First-principles data

the elementary step HfF₃* → HfF₂* + F* on the Si-terminated (210) surface of HfSi (cell with b < c < a) was studied in harmonic transition-state theory on rev-vdW-DF2 (remark: this method missed its lab check on barriers), where its log10 k_fwd (s⁻¹) at 200 °C equals 0.0, its log10 k_fwd (s⁻¹) at 300 °C equals 2.2, its log10 k_fwd (s⁻¹) at 400 °C equals 3.8 and its base-10 logarithm of the per-site reverse rate constant in s⁻¹ at 300 °C and unit coverages equals 8.6.

A Pt_Al center in wurtzite AlN (P6₃mc) (charge state +1, 2 unpaired electrons, free-carrier scattering neglected, defect concentration 1 × 10²⁰ cm⁻³, T = 300 K, RTA) was studied in PBEsol (partly with r2SCAN force constants) + T-matrix and Boltzmann transport (remark: the same calculation in r2SCAN missed its lab check on dopants that give free carriers; the defect's scattering is probably a little low; leaves out scattering by the defect's spin or reorientation), where its ν at 50% cumulative κL equals 6.6 THz and its Λph at 50% cumulative κph equals 53 nm.